Calculated properties

- zincite (OZn), Co-for-Zn substitution (Co(Zn)), lowest-energy configuration for each charge state: DD-r2SCAN (remark: not checked against measurements) relaxation volume of the defect with charge 0 0.5 Å^3, slope of the defect formation energy versus biaxial strain in the (001) plane (tensile positive) for charge state 0 -7 meV/%, dE_f/dε (uniaxial stress ∥ [100], tensile ε > 0, q = 0) -2 meV/%
- hafnon (HfO4Si), oxygen divacancy (V(O)–V(O)), lowest-energy configuration for each charge state: DD-r2SCAN (remark: not checked against measurements) relaxation volume (charge state +2, electron reservoir at the VBM) 0.1 Å^3, defect relaxation volume in charge state +2 at E_F = E_CBM 7.9 Å^3, dE_f/dε_∥ ((001) biaxial strain, tension positive, charge state +2, E_F = E_VBM) -65 meV/%, dE_f/dε for uniaxial stress ∥ [100] (ε > 0 in tension, q = +2, E_F = E_VBM, min. over orientations) -98 meV/%, max. dE_f/dε over orientations (uniaxial stress ∥ [100], tensile ε > 0, q = +2, E_F = E_VBM) 36 meV/%